Q: What does r²SCAN+rVV10 give for CHF3 on fluorinated anatase TiO2(101) (5.2 terminal and 5.2 bridging F per nm²) (coverage 0.86 per nm², intact) (remark: not checked against measurements)?
A: The ΔE_ads (negative means binding) is -0.26 eV.